First-principles data

Ti2CoAl in I4/mmm by r2SCAN meta-GGA -> D(E) averaged from about 0.2 eV below to about 0.2 eV above EF 0.792 states/eV per atom, spin polarization near the Fermi level 27.99 %, largest local magnetic moment (spin contribution) 1.163 Bohr magnetons
KPtH₃ in P6₃/mmc by MGGAC (remark: doubtful) -> D(E) averaged from about 0.2 eV below to about 0.2 eV above EF 0.085 states/eV per atom
Ba₂PtO₂F₂ in I4/mmm by OFR2 -> D(E) averaged from about 0.2 eV below to about 0.2 eV above EF 0.447 states/eV per atom
HfFeAl5 in P4/mmm, at 5 GPa by HSE06 hybrid DFT -> D(E) averaged from about 0.2 eV below to about 0.2 eV above EF 0.275 states/eV per atom
BaCrS2 in P4/nmm, +3% biaxial strain in the (001) plane by TM -> D(E) averaged from about 0.2 eV below to about 0.2 eV above EF 0.188 states/eV per atom, spin polarization near the Fermi level 92.29 %, largest local magnetic moment (spin contribution) 3.550 Bohr magnetons, E(ε) − E(0) 19.32 meV per atom, mean in-plane stress (negative in compression) 4.147 GPa
VW₈ in I4/mmm by r2SCAN meta-GGA -> D(E) averaged from about 0.2 eV below to about 0.2 eV above EF 0.368 states/eV per atom
Sc₄SeTe₂ in R3̄m by GGA-PBEsol -> D(E) averaged from about 0.2 eV below to about 0.2 eV above EF 1.041 states/eV per atom
NaNi₂Ga in P6₃/mmc by HSE06 hybrid DFT -> D(E) averaged from about 0.2 eV below to about 0.2 eV above EF 0.274 states/eV per atom, Hill-averaged shear modulus GH 23.51 GPa, isotropic Young's modulus in the Voigt–Reuss–Hill (VRH) scheme 58.23 GPa, elastic stiffness coefficient c11 133.0 GPa, elastic stiffness coefficient c12 37.19 GPa, elastic stiffness coefficient c13 3.03 GPa
CoPtRu₂Si₅ in P3m1, on the lattice of CoPtNi2Si5 by vdW-DF-cx -> D(E) averaged from about 0.2 eV below to about 0.2 eV above EF 0.543 states/eV per atom
TlHO in P1̄ by DFT-LDA (remark: doubtful: it relaxed to a cell whose proportions differ from the given one's by over 8%) -> D(E) averaged from about 0.2 eV below to about 0.2 eV above EF 0.075 states/eV per atom
Cu8Ga in I4/mmm by r2SCAN meta-GGA -> D(E) averaged from about 0.2 eV below to about 0.2 eV above EF 0.314 states/eV per atom, Hill-averaged shear modulus GH 49.74 GPa, isotropic Young's modulus in the Voigt–Reuss–Hill (VRH) scheme 134.9 GPa, elastic stiffness coefficient c11 253.0 GPa, elastic stiffness coefficient c12 79.06 GPa, elastic stiffness coefficient c13 139.5 GPa
Hf₂Au₄Cd₃ in P3̄m1 by GGA-PBEsol -> D(E) averaged from about 0.2 eV below to about 0.2 eV above EF 0.408 states/eV per atom